compound  system  functional  remark  result
reaction Ru(chd)(CO)3* → Ru(cyclo[CH2CHCHCHCHCH])(CO)3* + H* on Al/Ru-terminated RuAl(110)  chd: 1,3-cyclohexadiene  rev-vdW-DF2  this method missed its lab check; the barrier may be far too high, as the path may not begin at the reactant's lowest pose  energy barrier for the surface reaction from the adsorbed initial state 1.82 eV; E_TS − E(gas-phase reactant) -1.96 eV
HfO2/SiO2 on s-Si0.5Ge0.5(001) (pseudomorphic to Si)  Si dangling bond (backed by two Si and one Ge) (charge -1; 0.2 Å into the Si0.5Ge0.5 from the Si0.5Ge0.5/SiO2 interface at the channel's upper face; nearest its centre are Si at 0.0 Å, Si at 2.4 Å and Si at 2.4 Å) in a stack  PBEsol on HSE06 geometries  atoms' shifts narrowly missed their lab check; one small model of the interface; the alloy is an ordered stand-in  initial-state Si 2p XPS shift produced by the defect at a single atomic site 0.0 Å from its center -0.94 eV; change in Si 2p binding energy on introducing the defect (initial-state model, single atom, lower in value of 2 kinds of site 2.4 Å from the defect centre) -0.50 eV; initial-state Si 2p core-level shift (CLS) in binding energy due to the defect for a single atom at 2.4 Å from its centre (higher in value of 2 inequivalent sites there) -0.40 eV; initial-state Ge 2p XPS shift produced by the defect at a single atomic site 2.5 Å from its center -0.44 eV; initial-state O 1s XPS shift produced by the defect at a single atomic site 3.4 Å from its center -0.43 eV; initial-state Si 2p XPS shift produced by the defect at a single atomic site 3.8 Å from its center -0.29 eV
aqueous cleavage of the Si-O bond of Si(C(CH3)3)(CH3)2-OSiH3 (a cluster model of a silylated oxide or low-k film) by acid hydrolysis with H3O⁺  3 further explicit waters, etchant at 1 mol/L, direct path with no adduct  ωB97M-V/SMD//B3LYP-D4  this method missed its lab check; probably too high, as the hydronium must stay beside the bond  Gibbs energy of activation at 25 °C taken as the largest increase from the reactants or any preceding minimum 109.0 kJ mol⁻¹; log10 of the Eyring rate constant per bond (s⁻¹) at 25 °C and 1 M etchant -6.3; Eyring log(k_2/M⁻¹ s⁻¹) per bond at 25 °C and infinite dilution -6.3
additional Br atom in a-Ta36Si14N50  in one cell, at the highest saddle of the easiest endless path, with nearby atoms Si 2.30, Ta 2.48, N 2.53, Ta 2.60, N 2.63, Ta 2.70, Ta 3.01 Å away  r2SCAN  a learned potential made the glass  Bader charge on Br -0.82 e; estimated partial volume per Br atom 14.3 Å^3; largest shift in a host atom's position (one nitrogen atom) 0.80 Å
Ru(tmm)(CO)3 adsorbed on Ru(10-15) precovered with 8.9 O per nm²  1.69 nm² cell, tmm: trimethylenemethane  rev-vdW-DF2  the layer rearranges into a higher form than its reference, and a lower one may exist; an adsorbed state may be short-lived; the layer has a lower arrangement that the search missed; the search may have missed a lower arrangement of the layer  minimum Ru-Ru bond length between adsorbate and surface 2.73 Å; d_min(C–Ru), adsorbate C to surface Ru 2.05 Å; d_min(O–Ru), adsorbate O to surface Ru 2.18 Å; maximum Ru–C bond distance in the adsorbate 2.21 Å; longest intra-adsorbate C-C bond length 1.47 Å; maximum C–O bond distance in the adsorbate 1.24 Å
gallium arsenide  antisite Ga on the As sublattice (Ga_As), in its lowest form at each charge  HSE06  the spin is unsure; it may have changed its form  ε(0/-1) − E_VBM at -2% (001) biaxial strain, lowest-energy orientation 0.426 eV
rutile (titanium dioxide)  Mn substitutional on Ti (Mn_Ti), charge -2, spin 5/2, about D2h symmetry, nucleus: Mn with 6 O at 2.07 to 2.11 Å, part of the defect and with the most spin  PBEsol on HSE06 geometries  transition-metal guests' couplings missed their lab check; the orbital term is left out, and may be large  isotropic ⁵⁵Mn HFC a_iso -121 MHz; ⁵⁵Mn dipolar HFC constant (A∥ − A_iso)/2 0.93 MHz
amorphous phase of In-Ga-Zn-O with 1:1:2 cation stoichiometry  O atom (bonded to 1 In, 1 Ga and 1 Zn; 3.69 Å from the defect) at interstitial H (charge +1; as a hydroxyl; nearest metals Zn at 2.4 Å, Zn at 2.6 Å, Zn at 2.8 Å, Ga at 2.9 Å and In at 3.0 Å)  HSE06 on r2SCAN geometries  such values missed their lab check; a learned potential made the glass; includes a lasting rearrangement of the glass  ¹⁷O NMR quadrupolar coupling parameter C_Q 5.63 MHz
molybdenum substituting for aluminum at the Σ5 (310)[001] symmetric tilt grain boundary in θ-CuAl2  one solute atom per 0.91 nm²  r2SCAN  not checked against measurements  change in ideal work of separation per segregant atom, Rice-Wang thermodynamic model, segregant at its most favourable site on either fracture surface (negative if embrittling) 0.24 eV; segregation-induced change in ideal work of fracture per unit area, solute at its most stable site on either fracture surface 0.04 J/m²; ΔE_seg,surf vs substitutional site in bulk CuAl2, most stable site on either fracture surface, negative if bound -0.32 eV
gallium nitride  Mn substitutional on Ga next to a Ca substitutional on Ga (Mn_Ga–Ca_Ga), charge -1, spin 2, about Cs symmetry, nucleus: Ga with 4 N at 1.94 to 1.95 Å, 3.12 Å from the atom with the most spin, mean of 2 alike  DD-PBE0 on HSE06 geometries  the sign means little, as η is near 1  nuclear quadrupole coupling constant (NQCC) of gallium-69 2.12 MHz
aluminum nitride  Zr substitutional on Al next to a Mg substitutional on Al (Zr_Al–Mg_Al), charge 0, atom: N with 2 Al at 1.86 Å, 1 Zr at 1.99 Å and 1 Mg at 2.07 Å, 2.0 Å from the defect  PBEsol ΔSCF on r2SCAN geometries  such values missed their lab check  N 1s core-level shift (CLS) referenced to the ideal bulk crystal -0.37 eV
bare InN(10-10)  reaction GeH4(g) → GeH3* + H* (dissociative adsorption; GeH3 goes to the N atom and H to the In atom) at two top atoms that face each other across a trough (bare In and bare N), 1.61 nm² cell  RPBE//r2SCAN+rVV10  not checked against measurements  pre-reaction adsorption energy, negative when bound 0.04 eV; product energy referenced to the separated reactants -0.71 eV